DFT results

At the r2SCAN on r2SCAN+rVV10 geometries level, a surface Hf atom (bonded to 6 O, and to N of the adsorbate; 1.8 Å below the adsorbate-free surface's top heavy atom; one of 2 alike) beside the adsorbed product of the step O-H* + ZrCp(NMe2)3 → O-Zr(C5H5)(NMe2)2* + HNMe2 on hydroxylated (-111) face of monoclinic-phase HfO2 bearing 2.3 terminal and 2.3 bridging OH groups per square nanometer (surface coverage 0.76 nm⁻²) (remark: the product may have lower forms) shows a ground-state QTAIM charge of Hf of 2.64 e, a Q_Bader of Hf (final state, incl. core-hole charge) of 2.76 e and an initial-state ΔBE(Hf 4f7/2) range across like atoms (max − min) of 0.12 eV.